Computed values

## CsBaF3 (Pnma)
HSE results
magnetization M: 0.00 Bohr magnetons per atom

## cubic Laves phase LaPt2
r²SCAN results
magnetization M: 0.00 Bohr magnetons per atom

## PCl9 (No. 129)
r2SCAN+D4 results
magnetization M: 0.00 Bohr magnetons per atom

## Rb3NbSe4 (No. 217)
GGA-PBE results
magnetization M: 0.00 Bohr magnetons per atom

## CaPbF6 (No. 225)
r2SCAN+rVV10 results
magnetization M: 0.00 Bohr magnetons per atom

## Li4Ca3Si2N6 (No. 2)
GGA-PBEsol results
magnetization M: 0.00 Bohr magnetons per atom

## NaLa3Fe2O9 (P3c1)
r2SCAN+U results
remark: the magnetic order is undecided
magnetization M: 0.00 Bohr magnetons per atom

## KVF3 (C2221)
r2SCAN+rVV10 results
magnetization M: 0.00 Bohr magnetons per atom

## GdCrC2 (No. 38)
r²SCAN results
magnetization M: 0.00 Bohr magnetons per atom

## K2Sr8O9 (No. 166)
r²SCAN results
magnetization M: 0.00 Bohr magnetons per atom

## HgTa2O6 (No. 14)
GGA-PBE results
magnetization M: 0.00 Bohr magnetons per atom

## LiAlSn2P4 (I-4)
r2SCANh results
magnetization M: 0.00 Bohr magnetons per atom

## K5Ni2F11 (P4mm)
r2SCAN+U results
magnetization M: 0.00 Bohr magnetons per atom

## CsGaGeO4 (No. 173)
r2SCAN+rVV10 results
magnetization M: 0.00 Bohr magnetons per atom

## LiMn2O4 (No. 141)
r²SCAN results
magnetization M: 1.00 Bohr magnetons per atom

## ScCo2In (Fm-3m)
GGA-PBE results
magnetization M: 0.00 Bohr magnetons per atom